DFT results

formula & symmetry & case & method & result & experiment \\
\hline
Y$_4$Cu$_3$AgSn$_2$ & Cm, no. 8 & - & DFT-PBEsol & cell volume per atom 21.2 A^3/atom & - \\
Cs$_2$TlGaCl$_6$ & Fm-3m, no. 225 & - & DSH & calculated band gap E$_g$ 4.60 eV & - \\
ordered ZnSe$_{0.4}$Te$_{0.6}$ & I-4m2, no. 119 & - & DFT (r2SCAN) & ΔH$_f$ -0.65 eV per atom & - \\
rocksalt NaCl & Fm-3m, no. 225 & under biaxial strain of +2.4% in the (110) plane & DFT-PBEsol & low-frequency dielectric constant 6.7 & unstrained NaCl (Fm-3m): static permittivity 5.89 \\